Calculated properties

Q: What does HSE06 on r²SCAN geometries give for an In atom (bonded to 5 O; to 6 O without the defect; 3.32 Å from the defect) at an O vacancy (charge 0; the missing O was bonded to 1 In and 2 Ga; nearest metals In at 1.7 Å, Ga at 1.8 Å, Ga at 2.8 Å, Ga at 3.1 Å and In at 3.3 Å) in amorphous indium gallium oxide with an atomic In:Ga ratio of 1:2 (remark: such values missed their lab check, which had only other elements; a learned potential made the glass; includes a lasting rearrangement of the glass)?
A: The quadrupole coupling C_Q of ¹¹⁵In is 169 MHz.

Task: estimate the LAK on r²SCAN geometries result for an In atom (bonded to 5 O; 3.58 Å from the defect) at an O vacancy (charge 0; the missing O was bonded to 1 In and 2 Ga; nearest metals Ga at 1.5 Å, Ga at 1.7 Å, In at 2.3 Å, In at 3.5 Å and In at 3.6 Å) in amorphous In-Ga oxide (In:Ga = 1:1) (remark: such values missed their lab check, which had only other elements; a learned potential made the glass).
Answer: quadrupole coupling C_Q of ¹¹⁵In 391 MHz

Task: estimate the r2SCAN result for an In atom (bonded to 5 O and 1 H; to 6 O without the defect; 1.97 Å from the defect) at an O vacancy holding one H (charge +1; as H on metal; the missing O was bonded to 1 In and 2 Zn; nearest metals Zn at 1.8 Å, Zn at 1.9 Å, In at 2.0 Å, In at 3.2 Å and In at 3.7 Å) in amorphous In-Zn oxide (In:Zn = 5:1) (remark: such values missed their lab check, which had only other elements; a learned potential made the glass).
Answer: quadrupole coupling C_Q of ¹¹⁵In -136 MHz and field-gradient asymmetry η 0.51

Q: What does LAK on r²SCAN geometries give for an In atom (bonded to 6 O; 3.63 Å from the defect) at an O vacancy (charge 0; the missing O was bonded to 2 In and 2 Ga; nearest metals Ga at 1.5 Å, Ga at 1.7 Å, In at 2.5 Å, In at 2.7 Å and In at 3.6 Å) in amorphous indium gallium oxide with an atomic In:Ga ratio of 3:1 (remark: such values missed their lab check, which had only other elements; a learned potential made the glass; the sign means little, as η is near 1)?
A: The quadrupole coupling C_Q of ¹¹⁵In is 121 MHz.